DFT results

Ga₂TeSe (space group R3m, No. 160) was studied in r2SCAN+rVV10, where its ρ equals 5.23 g/cm^3, its decomposition energy (negative if stable) equals 33 meV/atom and its cohesion energy equals 3.33 eV/atom.
Within r2SCAN+U+rVV10, Cs₂MgV₈Si₁₆O₄₆ (space group P1, No. 1) is found to have a ρ of 2.57 g/cm^3, a decomposition energy (negative if stable) of 55 meV/atom and a density of states at the Fermi level of 0.08 per eV per atom.
Within r2SCAN+rVV10, YCuNiS₄ (space group Pc, No. 7) is found to have a ρ of 4.60 g/cm^3, a decomposition energy (negative if stable) of 67 meV/atom and a cohesion energy of 4.74 eV/atom.
Within r2SCAN, Ca₂Sc₂O₅ (space group P2₁/m, No. 11) is found to have a ρ of 3.77 g/cm^3, a decomposition energy (negative if stable) of 31 meV/atom and a cohesion energy of 6.49 eV/atom.
ZrSeF₂ (space group I4/mmm, No. 139) was studied in r2SCAN+rVV10, where its ρ equals 5.12 g/cm^3, its decomposition energy (negative if stable) equals 138 meV/atom and its cohesion energy equals 5.62 eV/atom.
Ba₂GeO₃ (space group P2₁3, No. 198) was studied in r2SCAN, where its ρ equals 4.94 g/cm^3, its decomposition energy (negative if stable) equals 94 meV/atom and its cohesion energy equals 5.18 eV/atom.
Within r2SCAN+rVV10, YAuSe2 (space group P3m1) is found to have a ρ of 7.26 g/cm^3, a decomposition energy (negative if stable) of 170 meV/atom and a cohesion energy of 4.62 eV/atom.
Within r2SCAN, YMn₂Si₂ (space group I4/mmm, No. 139) is found to have a ρ of 5.36 g/cm^3, a cohesion energy of 4.61 eV/atom and a density of states at the Fermi level of 0.377 per eV per atom. In the lab, it shows a density of 5.18 g/cm³ (ThCr2Si2 type, powder, 293 K, from lattice constants, neutron diffraction).